{"formula": "ReIr4Be4Si", "sg": "R3m", "xc": "r²SCAN", "heat of formation [eV per atom]": -0.50}
{"formula": "SrY2O4", "sg": "Cmcm", "xc": "PBE", "heat of formation [eV per atom]": -3.30}
{"formula": "LiCa3", "sg": "R-3m", "xc": "r2SCAN+rVV10", "heat of formation [eV per atom]": 0.05}
{"formula": "Cs2Rh2F13", "sg": "P-1", "xc": "r²SCAN", "heat of formation [eV per atom]": -1.93}
{"formula": "AcCl2F", "sg": "P63/mmc", "xc": "rev-vdW-DF2", "heat of formation [eV per atom]": -3.23}
{"formula": "MnCoAs", "sg": "F-43m", "xc": "r²SCAN", "heat of formation [eV per atom]": -0.25}
{"formula": "K2Ni3Te4", "sg": "Fmmm", "xc": "r²SCAN", "heat of formation [eV per atom]": -0.52}
{"formula": "ZrSiO", "sg": "P4/nmm", "xc": "PBE", "heat of formation [eV per atom]": -1.78}